DFT results

When Bi3FeO6 [Cmc21, No. 36] is calculated with HSE, the theoretical band-gap energy is 3.07 eV.